Calculated properties

Compound & Symmetry & Case & Functional & Remark & Strain-induced change in total energy [meV/atom] & Average in-plane normal stress (+ tensile, − compressive) [GPa] \\
\hline
KO$_{3}$Br & R3m, No. 160 & +3.6% biaxial strain in the (0001) plane, other dimensions held & PET-OMat-S (machine-learned potential) & doubtful: it relaxed to a cell whose proportions differ from the given one's by over 8% & 5.919 & 1.230 \\
LiBSiO$_{4}$ & I$\bar{4}$, No. 82 & +1.6% biaxial strain in the (001) plane & PET-OMAD-S (machine-learned potential) & - & 2.166 & 2.278 \\
cubic magnesium silicide & - & -1.5% biaxial strain in the (001) plane & SevenNet-l3i5 (machine-learned potential) & - & 2.926 & -1.478 \\
strontiofluorite (strontium fluoride) & - & +0.75% biaxial strain in the (110) plane & WC & - & 0.662 & 0.928 \\